## HfSi4C3Ge2 (R3m)
DFT-LDA results
density of states within about 0.2 eV of the Fermi level: 0.316 states/eV per atom